Calculated properties

Formula & Space group & Theory & Plasma energy of the free electrons [eV] \\
\hline
tetragonal SrBi$_{5}$ intermetallic & P4/mmm & r2SCAN, from the optical spectrum & 6.29 \\
monoclinic ordered WOBr$_{0.5}$Cl$_{1.5}$ & Cm & r2SCAN+rVV10, from the optical spectrum & 3.56 \\
K3Au5Cd2 & Cmmm & r2SCAN, from the optical spectrum & 3.54 \\
rhombohedral barium tin phosphide BaSn$_{4}$P$_{5}$ & R$\bar{3}$m & r2SCAN, from the optical spectrum & 3.60 \\